Computed values

## PtNiAl₂ [Pmn2₁]
PET-OMat-S (machine-learned potential) results
bulk modulus: 147 GPa

## TaFe₃ [Fm3̄m]
PBE results
Drude plasma energy (mean over directions): 3.794 eV
resistivity times mean free path, ρλ (mean over directions): 15.84 10⁻¹⁶ Ω m²
energy of mixing from Ta and Fe in the Im-3m structure: -115.5 meV/atom
Poisson's ratio (Hill average): 0.326
longitudinal speed of sound in a polycrystal: 5.360 km/s
transverse speed of sound in a polycrystal: 2.721 km/s

## hexagonal GaTe [P6₃/mmc], substitutional Ge on the Ga site, 1 in 16
LDA results
density of states within about 0.4 eV of the Fermi level: 0.098 states/eV per atom

## NiAl₄ (101̄1) surface [R3̄m], 7.3 Å film
LDA results
remark: doubtful: it includes the strain energy of another functional's geometry
surface energy: 1.20 J/m2

## TiMoSe2Te2 [P-6m2], Br substituting for Se, under -0.8% of biaxial strain in the (0001) plane (on the ordered crystal's own axes), 1 in 8
PBE+D3(BJ) results
substitution energy: 0.89 eV

## TiTaSi4 [F222], As substituting for Si (14-fold site), 1 in 24
PBEsol results
lattice constant a: 4.775 Å
lattice constant b: 8.271 Å
lattice constant c: 8.586 Å
mean distance from the doped site to its 14 nearest neighbours: 2.852 Å
change in volume per atom: 0.484 %

## cubic perovskite CsCdF3 [Pm-3m]
HSE06+D3(BJ) results
theoretical widest gap near the Fermi level: 5.396 eV
theoretical gap between filled and empty levels: 5.396 eV

## HfZr₂CN₂ (101̄0) surface [P3̄m1], 11.2 Å film
PBEsol results
density of states within about 0.2 eV of the Fermi level: 0.307 states/eV per atom

## CdHgSeTe (112̄0) surface [P3m1], 6.8 Å film
PBE results
ionization energy: 5.51 eV

## ordered Sc₀.₅In₀.₅N (112̄0) surface [P3m1], 7.1 Å film
PBE results
remark: doubtful: it includes the strain energy of another functional's geometry
surface energy: 1.41 J/m2

## Sc₂AlGaO₆ [R3]
PBEsol results
formation energy: -3.04 eV/atom

## Li₆CdCl₈ [Fm3̄m]
PBE results
formation energy: -1.70 eV/atom